First-principles data

crystal & symmetry & system & theory & remark & result \\
\hline
GeAsSe & No. 12 & $\mathrm{V_{Se}}$ center & r2SCAN+rVV10 with HSE06 band edges & - & trap level E$_t$ − E$_v$ (0/-) 0.98 eV; trap depth E$_c$ − E$_t$ (0/-) 0.10 eV \\
LaGaOS$_2$ & No. 57 & $\mathrm{V_{O}}$ center & r2SCAN with HSE06 band edges & further charges may be stable & trap level E$_t$ − E$_v$ (0/2-) 2.71 eV; trap depth E$_c$ − E$_t$ (0/2-) 0.33 eV \\
C$_2$H$_9$BKN & No. 14 & $\mathrm{V_{N}}$ center & r2SCAN+rVV10 with HSE06 band edges & - & trap level E$_t$ − E$_v$ (+/0) 1.43 eV; trap depth E$_c$ − E$_t$ (+/0) 3.59 eV; trap level E$_t$ − E$_v$ (0/-) 3.29 eV; trap depth E$_c$ − E$_t$ (0/-) 1.73 eV \\
dolomite-type MgSn(BO$_3$)$_2$ & - & $\mathrm{V_{B}}$ center & HSE06 hybrid DFT & - & trap level E$_t$ − E$_v$ (-/2-) 3.66 eV; trap depth E$_c$ − E$_t$ (-/2-) 2.19 eV; trap level E$_t$ − E$_v$ (2-/3-) 4.21 eV; trap depth E$_c$ − E$_t$ (2-/3-) 1.63 eV \\
ZrP2O7 & Pnnm & O vacancy, site 8h at 0.2 0.93 0.27 & DD-RSH-CAM & The perfect crystal gains by a distortion that a defect or a carrier set off in another calculation, so it is probably unstable at 0 K, and these numbers are for the undistorted form & trap level E$_t$ − E$_v$ (2+/+) 3.44 eV; trap depth E$_c$ − E$_t$ (2+/+) 5.58 eV; trap level E$_t$ − E$_v$ (+/0) 4.44 eV; trap depth E$_c$ − E$_t$ (+/0) 4.58 eV; trap level E$_t$ − E$_v$ (0/-) 7.74 eV; trap depth E$_c$ − E$_t$ (0/-) 1.28 eV \\
baddeleyite (zirconia) & - & $\mathrm{Al_{Zr}}$–$\mathrm{H_{i}}$ complex & PBE0 & - & trap level E$_t$ − E$_v$ (+/0) 0.91 eV; trap level E$_t$ − E$_v$ (0/2-) 4.73 eV \\
HfGe$_2$O$_6$ & No. 15 & $\mathrm{Sb_{Ge}}$ center & r2SCAN with HSE06 band edges & - & trap level E$_t$ − E$_v$ (+/-) 3.77 eV; trap depth E$_c$ − E$_t$ (+/-) 2.19 eV \\
CdInAsS & R3m & N on S's site & r2SCAN+rVV10 with HSE06 band edges & - & trap level E$_t$ − E$_v$ (0/-) 0.04 eV; trap depth E$_c$ − E$_t$ (0/-) 0.88 eV \\